Simulation summary

SnSiO4 (Cmmm), at 10 GPa by rigid-ion Morse (force field) → volume 9.7 Å³ per atom